How well do first-principles methods describe Mg3Cd (P63/mmc)?

Debye temperature
- calculated, optB88-vdW: 272 K
- calculated, PBE+D3: 313 K
- calculated, r2SCAN+D4: 322 K
- calculated, r2SCAN0: 316 K
- calculated, DFT (PBE): 283 K
- calculated, hybrid DFT (HSE06): 312 K
- calculated, optB86b-vdW: 287 K
- calculated, vdW-DF-cx: 291 K
- calculated, LAK: 317 K
- calculated, DFT-LDA: 307 K
- calculated, DFT (PBEsol): 297 K
- calculated, revPBE: 276 K
- calculated, PBE0: 303 K
- calculated, DFT (r2SCAN): 318 K
- lab: 290 K (calorimetric, low-temperature limit)